{"formula": "CsSb(PO4)2", "sg": "P-3, trigonal", "case": "Si replacing Sb (Si_{Sb})", "xc": "r2SCAN with HSE06 band edges", "remark": "further charges may be stable", "number of singly occupied orbitals in the 0 charge state": 1, "number of singly occupied orbitals in the -1 charge state": 0.00}
{"formula": "C4H14Br4N2Pb", "sg": "P-1, triclinic", "case": "(001) surface, outermost layer 2 Br, subsurface 2 Pb, 2 Br, 2 H, 2 H and N, from the bulk band edges", "xc": "HSE06", "ionisation energy [eV]": 6.39}
{"formula": "B-Ta2O5", "sg": "C2/c, monoclinic", "case": "H replacing O (H_{O}), 8f (0.11, 0.45, 0.97)", "xc": "r2SCAN with HSE06 band edges", "remark": "further charges may be stable", "zero-phonon transition energy for hole capture by the q = 0 defect [eV]": 4.15, "reorganization energy for hole capture by the q = 0 defect [eV]": 0.69, "mean phonon energy of the q → q + 1 hole-capture transition with q = 0 [meV]": 82, "Huang–Rhys factor S (lower bound, hole capture, q = 0)": 8.4, "classical barrier ΔE_b for non-radiative hole capture in the 0 charge state [eV]": 4.35, "emission peak energy for radiative hole capture in charge state 0 [eV]": 3.46}
{"formula": "YTi2O5", "sg": "Pmmn", "xc": "r2SCAN", "net spin moment [μB per atom]": 0.00}
{"formula": "Sc3InO", "sg": "Pm-3m, cubic", "case": "(111) surface, outermost layer a half-occupied layer of O, subsurface Sc3In", "xc": "r2SCAN", "E_vac − E_F [eV]": 4.04}
{"formula": "ilmenite NiTiO3", "sg": "R-3", "case": "(10-14) surface, ending in O over 2 O, from the bulk band edges", "xc": "r2SCAN+U", "electron affinity [eV]": 3.89}
{"formula": "Zn0.733Pd0.267S", "sg": "F-43m", "case": "random alloy", "xc": "r2SCAN", "atomic volume [Å^3/atom]": 19.3}
{"formula": "Li2O", "sg": "Pnma, orthorhombic", "case": "missing Li atom (v_{Li}), Wyckoff 4c, x = 0.01, y = 0.25, z = 0.16, in the chemical potential limit that most favors the defect", "xc": "r2SCAN with HSE06 band edges", "remark": "further charges may be stable", "ΔH_f (E_F = E_VBM + E_g/2) [eV]": -1.65}
{"formula": "hafnon (HfSiO4)", "case": "Ti-vacancy pair (Ti_{Hf}–v_{Hf})", "xc": "HSE06", "remark": "the host may rearrange around Ti_Hf–v_Hf(+1); the host may rearrange around v_Hf(+1)", "pair binding energy for (Ti_{Hf}-v_{Hf})⁺¹ from Ti_{Hf}⁰ + v_{Hf}⁺¹ (energy released on pairing) [eV]": 0.67}
{"formula": "Rb2Ag(SCN)3", "sg": "P21/c, monoclinic", "case": "(010) surface, outermost layer Rb, subsurface N", "xc": "r2SCAN", "outward relaxation of surface Rb atoms relative to the slab center [Å]": -0.27}
{"formula": "Ag2FeSnSe4", "sg": "Pmn21, orthorhombic", "case": "(110) surface, outermost layer FeSe, subsurface Se, from the bulk band edges", "xc": "HSE06", "electron affinity [eV]": 4.73}
{"formula": "ordered MgSe0.5S0.5", "sg": "P3m1, trigonal", "case": "Mg self-interstitial (Mg_{i}), under the most favorable growth conditions for the defect", "xc": "r2SCAN with HSE06 band edges", "remark": "further charges may be stable", "formation energy E_f of the defect with charge +2 for a Fermi level at the top of the valence band [eV]": -3.58}
{"formula": "TiCoGe", "sg": "P-62m, hexagonal", "case": "(10-10) surface, outermost layer TiCoGe, subsurface Co", "xc": "r2SCAN", "E_vac − E_F [eV]": 4.29}
{"formula": "Ca3SbBO3", "sg": "P63/mmc, hexagonal", "case": "missing B atom (v_{B})", "xc": "r2SCAN with HSE06 band edges", "remark": "further charges may be stable", "number of singly occupied orbitals in the -2 charge state": 1, "number of singly occupied orbitals in the -3 charge state": 0.00}
{"formula": "C8H4ClN2OTl", "sg": "P21/c", "case": "(012) surface, ending in H over 2 H (out of TlH2), Tl (out of TlH2) and C, from the bulk band edges", "xc": "HSE06", "electron affinity [eV]": 2.19}
{"formula": "monoclinic AgSCN", "case": "(010) surface, outermost layer S, subsurface C, from the bulk band edges", "xc": "r2SCAN", "electron affinity [eV]": 3.39}
{"formula": "Bi2OS2", "sg": "P4/nmm, tetragonal", "xc": "HSE06", "calculated band gap of the monolayer [eV]": 1.31}
{"formula": "Ba6Sc2Al4O15", "sg": "P2/c, monoclinic", "case": "Sc-on-Al antisite (Sc_{Al}), at (x, y, z) = (0.25, 0.25, 0.05), Wyckoff 4g", "xc": "r2SCAN with HSE06 band edges", "remark": "further charges may be stable", "number of singly occupied orbitals in the 0 charge state": 0.00, "number of singly occupied orbitals in the -1 charge state": 1, "number of singly occupied orbitals in the -2 charge state": 0.00}
{"formula": "TiW3", "sg": "P4/mmm, tetragonal", "case": "(001) surface, outermost layer 2 W, subsurface TiW", "xc": "r2SCAN", "E_vac − E_F [eV]": 4.10}
{"formula": "m-ZrO2", "case": "N-vacancy pair (N_{O}–v_{O})", "xc": "r2SCAN", "remark": "the host may rearrange around N_O–v_O(+7); N_O–v_O(+7) may not be converged", "pair binding energy for (N_{O}-v_{O})⁺⁷ from N_{O}⁺⁵ + v_{O}⁺² (energy released on pairing) [eV]": -0.92}
{"formula": "NaAg2TcBr8", "sg": "P2/m, monoclinic", "xc": "r2SCAN+rVV10", "net spin moment [μB per atom]": 0.00}
{"formula": "Ba5Sb3F", "sg": "I4/mcm, tetragonal", "case": "Ba diffusing interstitially, ion charge: 2, path: the easiest", "xc": "r2SCAN+rVV10 on a learned potential's paths", "barrier height for migration [eV]": 0.22}
{"formula": "Mg2ZnN2", "sg": "I4/mmm, tetragonal", "case": "Cr replacing Mg (Cr_{Mg})", "xc": "r2SCAN with HSE06 band edges", "remark": "further charges may be stable", "ε(+2/+3) − E_v [eV]": 0.26, "E_c − ε(+2/+3) [eV]": 1.07}
{"formula": "LaP7", "sg": "P21/c, monoclinic", "case": "(010) surface, outermost layer P, subsurface P, P and La", "xc": "r2SCAN", "outward relaxation of surface P atoms relative to the slab center [Å]": 0.52}